First-principles data

| crystal | space group | case | method | remark | ¹²¹Sb nuclear quadrupole coupling constant [MHz] | EFG asymmetry parameter η |
|---|---|---|---|---|---|---|
| cubic Y2O3 | Ia-3 | Sb on Y's site, charge -3, spin 1/2, on the Y site with 6 O at a mean 2.28 Å, about C2 symmetry, nucleus: Sb with 2 O at 2.15 to 2.16 Å, part of the defect and with the most spin | HSE | this charge is never the stable one; the sign means little, as η is near 1 | 843 | 0.93 |